clean MgO(100) surface, etch step CF3I(g) → CF3 (on 2 Mg and 1 O) + I (on 2 Mg) (CF3I breaking its C-I bond), 1.41 nm² cell
functional: RPBE//r²SCAN+rVV10
remark: not checked against measurements; a lower path may exist
activation barrier relative to the adsorbed reactants: 2.27 eV
transition-state energy relative to the separated reactants: 2.53 eV
ΔE‡_rev: 3.11 eV
overall reaction barrier, taken as the greatest climb from any state to one after it: 2.53 eV

hydrogen-covered germanium (001) 2×1 surface, reaction SiH4(g) + H* → SiH3* + H2(g) (exchange with a surface group; the molecule's Si atom gives one of its own H atoms to the leaving group, and takes the surface's) at a surface Ge atom, 2.56 nm² cell
functional: ωB97M-V//r²SCAN+rVV10 with a CCSD(T) cluster correction
remark: not checked against measurements
activation barrier relative to the adsorbed state: 2.63 eV
transition-state energy relative to the separated reactants: 2.36 eV
energy barrier of the reverse surface reaction, from adsorbed products: 2.68 eV
overall energy barrier including desorption (largest rise from any state to a later one): 2.63 eV

native oxide of tungsten, modeled as amorphous WO<sub>3</sub> with 4.1 OH per nm², reaction OH* + H2 → H* + H2O, 1.46 nm² cell
functional: ωB97M-V//r²SCAN+rVV10
remark: r2SCAN+rVV10 missed its lab check on barriers; from a constrained structure, not a true saddle; one patch of a glass that a learned potential made
activation energy from the adsorbed state: 1.85 eV
transition-state energy relative to the separated reactants: 1.75 eV

otherwise H-covered Si(001)-2×1, reaction Cl* + H* → HCl(g) (recombinative desorption; both atoms leave one Si atom) with both atoms from the first of two neighbouring top atoms that aren't dimerised (SiH-Cl and SiH-H), 2.36 nm² cell
functional: ωB97M-V//r²SCAN+rVV10
remark: r2SCAN+rVV10 missed its lab check on barriers
forward reaction barrier, E<sub>a</sub>,fwd: 2.96 eV
energy barrier of the reverse surface reaction, from adsorbed products: 0.59 eV

porous organosilicate glass (SiCOH) with two methyl groups to three Si (modelled as Si27C18O45H54), reaction Si-O + HBr → Si-Br + H-O of one molecule with one Si-O bond, at the bond with the lowest transition state found
functional: PBE0-D3(BJ) on r²SCAN+rVV10 geometries
remark: barely checked against measurements; the glass is a bond-switching model; probably about 0.2 eV too low, to judge by coupled cluster on molecules
energy barrier relative to the most stable pre-reaction complex at the bond: 1.13 eV

clean molybdenum (110) surface, reaction nPrCOOH → C4H7O2* + H* (by C-H scission; nPrCOOH = butanoic acid), 1.12 nm² cell
functional: rev-vdW-DF2//r²SCAN+rVV10
remark: r2SCAN+rVV10 missed its lab check on barriers
activation energy from the adsorbed state: 0.52 eV
transition-state energy relative to the separated reactants: -1.27 eV

amorphous SiO<sub>2</sub> with 4.1 OH/nm², reaction O-H* + Ru(tmm)(CO)3 → O-Ru(CO)3(tmm·H)* (Ru(tmm)(CO)3 = tricarbonyl(trimethylenemethane)ruthenium), 1.45 nm² cell
functional: optB88-vdW//r²SCAN+rVV10
remark: r2SCAN+rVV10 missed its lab check on barriers; one patch of a glass that a learned potential made; the reference surface relaxed to a lower form; the slab has a lower form
activation energy from the adsorbed state: 0.96 eV
transition-state energy relative to the separated reactants: -0.10 eV

clean tungsten (110) surface, reaction CH3O3S* + H2 → MeSO3H + H* at a full inhibitor layer of methanesulfonic acid (bound by MeSO3H → CH3SO3* + ½ H2; 6.1 per nm²), 1.48 nm² cell
functional: RPBE//r²SCAN+rVV10
remark: r2SCAN+rVV10 missed its lab check on layers' densities and losses; a higher saddle may lie on the way
activation energy from the adsorbed state: 0.96 eV
transition-state energy relative to the separated reactants: 0.97 eV

Si<sub>0.5</sub>Ge<sub>0.5</sub>(100)-(2×1) surface, each dimer atom capped by one Cl, etch step (*Ge)GeCl3 → *GeCl + GeCl2(g) (GeCl2 leaving; once the site has reacted with 2 Cl2), at a site where one Ge atom starts bonded to Cl at 2.17, Cl at 2.17, Cl at 2.18, Ge at 2.57 Å, 1.22 nm² cell
functional: HSE06-D3(BJ)//r²SCAN+rVV10
remark: r2SCAN+rVV10 missed its lab check on barriers; a lower path may exist; includes the strain of a crowded layer; one random arrangement of the alloy
ΔE‡: 0.55 eV
transition-state energy relative to the adsorbed products: 0.73 eV
overall barrier including desorption (largest rise from any state to a later one): 0.58 eV

GaN(0001), with three F for every four top Ga atoms, etch step *GaF2 + *N + HF(g) + HF(g) → *GaF2-F + *N-H + HF(g) (HF splitting its H-F bond over GaF2 and N, with a second HF as the proton's relay), 1.05 nm² cell
functional: RPBE//r²SCAN+rVV10
remark: not checked against measurements; a barrierless path may exist; a higher saddle may lie on the way; the polar slab has an unscreened field; the saddle covers only a later part of the step
activation barrier relative to the adsorbed state: 1.87 eV
transition-state energy relative to the separated reactants: 0.78 eV

amorphous Al2O3 with 7.2 OH per nm², reaction Mo(C6H6)2 → Mo(C6H6)* + C6H6 at a full inhibitor layer of bis(dimethylamino)dimethylsilane (bound by SiMe2(NMe2)2 + H* → SiC4H12N* + C2H7N; 1.8 per nm²), less one molecule per cell,, 1.11 nm² cell
functional: r²SCAN+rVV10
remark: not checked against measurements; from a constrained structure, not a true saddle; one patch of a glass that a learned potential made; the slab has a lower form; the true top may be higher
activation energy from the adsorbed state: 1.03 eV

bare Pd(111), reaction MoO2Cl2 → MoO2Cl* + Cl* (dissociative adsorption), 1.05 nm² cell
functional: RPBE//r²SCAN+rVV10
remark: r2SCAN+rVV10 missed its lab check on barriers; a barrierless path may exist; its electronic state is in doubt
activation barrier relative to the adsorbed state: 0.01 eV
transition-state energy relative to the separated reactants: 0.32 eV
backward reaction barrier: 0.34 eV
effective energy barrier (largest climb from any state to any later state on the path): 0.32 eV

bare tetragonal SrTiO3(001), SrO-ended, etch step *Sr + *OH + HBr(g) → *Sr-Br + H2O(g) (HBr turning OH into H2O, with its Br going to Sr; once the site has reacted with 1 HBr), 1.21 nm² cell
functional: rev-vdW-DF2//r²SCAN+rVV10
remark: not checked against measurements; a barrierless path may exist; a higher saddle may lie on the way; no saddle was found
ΔE‡ relative to the initial state: 1.01 eV

clean Si(001) 2×1, reaction PH3(g) → PH2* + H* (dissociative adsorption; PH2 goes to the Si atom and H to the As atom) at the two atoms of one dimer (bare Si and bare As), 2.36 nm² cell
functional: RPBE//r²SCAN+rVV10
remark: r2SCAN+rVV10 missed its lab check on barriers; a higher saddle may lie on the way; the adsorbed state is at another site
activation barrier relative to the adsorbed state: 1.20 eV

β-Si<sub>3</sub>N<sub>4</sub>(0001) (NH<sub>2</sub>: 6.0/nm², NH: 6.0/nm²), reaction N-H* + SiH2(NHtBu)2 → N-SiH(NHtBu)2* + H2 (first ligand exchange), 1.50 nm² cell
functional: HSE06-D3(BJ)//r²SCAN+rVV10 with a ωB97M-V cluster correction
remark: r2SCAN+rVV10 missed its lab check on barriers; a higher saddle may lie on the way
energy barrier relative to the adsorbed reactants: 1.47 eV
transition-state energy relative to the separated reactants: 0.80 eV
reverse energy barrier from the product state before desorption: 2.06 eV
overall energy barrier including desorption (largest rise from any state to a subsequent one): 1.47 eV

ruthenium (0001) with 100% of its fcc hollows filled by adsorbed H, reaction MoO2Cl2 → MoOCl2* + O*, 1.01 nm² cell
functional: RPBE//r²SCAN+rVV10
remark: r2SCAN+rVV10 missed its lab check on barriers
activation energy from the adsorbed state: 1.75 eV
transition-state energy relative to the separated reactants: 2.02 eV